Mn2Co2NiRhSn2 (P-4m2, no. 115)
functional: DFT (r2SCAN)
formation energy: -0.29 eV/atom

K2AgSb (Cmcm, no. 63)
functional: hybrid DFT (HSE06)
calculated least direct gap: 1.95 eV

gamma-lithium orthothiophosphate
functional: hybrid DFT (HSE06)
volume: 19.7 Å³/atom

N-Nb2O5 (C2/m), (20-1) surface
functional: DFT (r2SCAN)
surface energy: 0.74 J/m2

SrCu2O2 (Immm, no. 71)
functional: DFT (r2SCAN)
volume: 19.9 Å³/atom

CrCoB8 (P21212, no. 18)
functional: DFT (r2SCAN)
volume: 7.3 Å³/atom

Mg2Be6Te3Se5 (Pm), carriers: holes
functional: HSE06 with spin-orbit coupling where it matters, at 300 K
density-of-states mass of the holes in HSE06: 0.55 mₑ

NaLa3GeTe3 (I4132, no. 214)
functional: r²SCAN+rVV10
magnetic moment: 0.00 μB/atom